{"formula": "Mo(NH2)Cl3*-to-Mo(HCl)(NH)Cl2* conversion on Mo/N-terminated beta-Mo2N(001)", "xc": "harmonic transition-state theory on RPBE//rev-vdW-DF2", "log10(k1/s⁻¹), forward step, T = 200 °C": -11.1, "log10(k1/s⁻¹), forward step, T = 300 °C": -6.7, "log10(k1/s⁻¹), forward step, T = 400 °C": -3.5, "log10 kr (s⁻¹) for the reverse reaction at 300 °C": 10.5}
{"formula": "CCH2CH2CHCCH2CHC* → CCH2CH2CCCH2CHC* + H* on Ir(211)", "xc": "harmonic transition-state theory on r²SCAN+rVV10//rev-vdW-DF2", "remark": "the same calculation in rev-vdW-DF2 missed its lab check on barriers", "log10(k1/s⁻¹), forward step, T = 200 °C": 4.4, "log10(k1/s⁻¹), forward step, T = 300 °C": 5.9, "log10(k1/s⁻¹), forward step, T = 400 °C": 7.0, "log₁₀(k_−1/s⁻¹), reverse step, per site with θ = 1 for each reacting adsorbate, T = 300 °C": -2.0}
{"formula": "the reaction cyclo[C(CH2)CHCHCHCHCH]* → cyclo[C(CH)CHCHCHCHCH]* + H* on Mo(110)", "xc": "harmonic transition-state theory on optB88-vdW//rev-vdW-DF2", "remark": "the same calculation in rev-vdW-DF2 missed its lab check on barriers", "log10(k1/s⁻¹), forward step, T = 200 °C": 5.5, "log10(k1/s⁻¹), forward step, T = 300 °C": 6.8, "log10(k1/s⁻¹), forward step, T = 400 °C": 7.8, "log₁₀(k_−1/s⁻¹), reverse step, per site with θ = 1 for each reacting adsorbate, T = 300 °C": 5.3}
{"formula": "elementary step CH3C(O)CHC(CH2)O* + O* → CH2C(O)CHC(CH2)O* + OH* on Ru(0001)", "xc": "harmonic transition-state theory on RPBE//rev-vdW-DF2", "remark": "the barrier may be too low, as DFT didn't follow the whole path", "log10(kf/s⁻¹) at 200 °C, per site at unit coverages": 1.9, "log10(kf/s⁻¹) at 300 °C, per site at unit coverages": 3.8, "log10(kf/s⁻¹) at 400 °C, per site at unit coverages": 5.1, "log₁₀(k_−1/s⁻¹), reverse step, per site with θ = 1 for each reacting adsorbate, T = 300 °C": 5.6}
{"formula": "the reaction AlCpI2* → AlCpI* + I* on Al-terminated θ-CuAl2(001)", "xc": "harmonic transition-state theory on optB88-vdW//rev-vdW-DF2", "remark": "the same calculation in rev-vdW-DF2 missed its lab check on barriers; an adsorbate has partly split", "log10(k1/s⁻¹), forward step, T = 200 °C": 10.2, "log10(k1/s⁻¹), forward step, T = 300 °C": 10.5, "log10(k1/s⁻¹), forward step, T = 400 °C": 10.8}
{"formula": "reaction CH3NCH* → CH3N* + CH* on Si/Ti-terminated C54-TiSi2(131) (axes a < b < c)", "xc": "harmonic transition-state theory on r²SCAN+rVV10//rev-vdW-DF2", "remark": "the same calculation in rev-vdW-DF2 missed its lab check on barriers; the surface itself rearranges", "log10(k1/s⁻¹), forward step, T = 200 °C": 1.8, "log10(k1/s⁻¹), forward step, T = 300 °C": 3.9, "log10(k1/s⁻¹), forward step, T = 400 °C": 5.4, "log₁₀(k_−1/s⁻¹), reverse step, per site with θ = 1 for each reacting adsorbate, T = 300 °C": -6.6}
{"formula": "the reaction CH2C(C)OH* → CHC(C)OH* + H* on Rh(211)", "xc": "harmonic transition-state theory on r²SCAN+rVV10//rev-vdW-DF2", "remark": "the same calculation in rev-vdW-DF2 missed its lab check on barriers; the slab's lower magnetic state isn't used", "log10(k1/s⁻¹), forward step, T = 200 °C": 11.6, "log10(k1/s⁻¹), forward step, T = 300 °C": 11.9, "log10(k1/s⁻¹), forward step, T = 400 °C": 12.1, "log₁₀(k_−1/s⁻¹), reverse step, per site with θ = 1 for each reacting adsorbate, T = 300 °C": 6.4}
{"formula": "CCHCHCC* → CHCC* + CHC* on Al/Ni-terminated NiAl(110)", "xc": "harmonic transition-state theory on RPBE//rev-vdW-DF2", "log10(k1/s⁻¹), forward step, T = 200 °C": -4.8, "log10(k1/s⁻¹), forward step, T = 300 °C": -1.7, "log10(k1/s⁻¹), forward step, T = 400 °C": 0.5, "log₁₀(k_−1/s⁻¹), reverse step, per site with θ = 1 for each reacting adsorbate, T = 300 °C": 7.6}